Simulation summary

We ran HSE06 on tetragonal In$_{4}$SiCS$_{2}$ [I$\bar{4}$2m] and found that its density is 4.931 g/cm³, its mean distance to the nearest neighbour is 2.345 Å, its lattice constant a is 5.801 Å, its lattice constant c is 11.28 Å, its mean distance from C to its 4 nearest neighbours is 2.189 Å and its mean distance from Si to its 4 nearest neighbours is 2.553 Å.

We ran LDA on the (0001) face of hexagonal Fe$_{3}$As [P6$_{3}$/mmc] (4.2 Å thick film) and found that its work function is 4.45 eV.